First-principles data

[drift-diffusion with HSE06 capture coefficients and PBE+U band edges corrected to HSE06] Ba in Ga20In16N36 (400 nm thick, doping 1E17 cm-3): voltage under open-circuit conditions = 1.27 V, solar cell efficiency = 9.57 %